BLYP predicts that Zr2Si (I4/mcm) has an electronic density of states near the Fermi level (within about 0.2 eV) of 0.583 states/eV per atom.
GGA-PBEsol gives η-AuSn4 (Ccce, no. 68) (under uniaxial strain of -1.6% in the [001] direction) an electronic density of states near the Fermi level (within about 0.2 eV) of 0.440 states/eV per atom, an elastic strain energy of 1.329 meV atom⁻¹ and a uniaxial stress (+ tensile, − compressive) of -1.008 GPa.
MN12-SX predicts that Hf3SSe2Te3 (P3m1, no. 156) (-4.5% biaxial strain parallel to (0001)) has an electronic density of states near the Fermi level (within about 0.2 eV) of 0.179 states/eV per atom.
HSE06 hybrid DFT gives SrAgPt2Sn (I-4m2, no. 119) (lattice parameters set to SrMgPt2Sn values) an electronic density of states near the Fermi level (within about 0.2 eV) of 0.389 states/eV per atom.